First-principles data

## La2Ag2Al3 [C2/m]
DFT (r2SCAN) results
lattice constant a: 10.99 angstrom
b-axis length: 4.611 angstrom
length of lattice vector c: 6.873 angstrom

## MgCd3Te2Se2 [Cmm2]
DFT-PBEsol results
K0: 44 GPa

## ZrTiNi4Si12 [C2/m]
DFT (r2SCAN) results
formation energy per atom: -0.26 eV atom⁻¹

## Y2Sc4Ge3O2 [I4/mmm], neutral Ge vacancy (V_{Ge}) (9-fold site), cell size N_atoms = 33
DFT-PBEsol results
mean density of states in a window of roughly ±0.4 eV centred on EF: 0.585 states/eV per atom

## ScAgTe2 [P-3m1], (11-20) surface, 10.4 Å film
PET-OMAD-S (machine-learned potential) results
surface energy per unit area: 0.54 J m-2

## TiNb2Sb [P42/mmc], Pb substituting for Sb, 1 in 8
DFT (r2SCAN) results
ΔE_sub: 1.41 eV

## ScCr2Ga4 [I4/mmm]
MACE-MPA-0 (machine-learned potential) results
K0: 107 GPa

## BaPd2InGe [P4/nmm], (100) surface plane, 9.0 Å thin film
DFT (r2SCAN) results
surface energy per unit area: 0.78 J m-2